1. SnBr4 in P-43m, no. 215: r2SCAN+D3(BJ) VRH shear modulus G 4.07 GPa, polycrystalline Young's modulus (Hill) 9.95 GPa, elastic modulus C11 10.46 GPa, elastic modulus C12 3.70 GPa, elastic modulus C44 4.61 GPa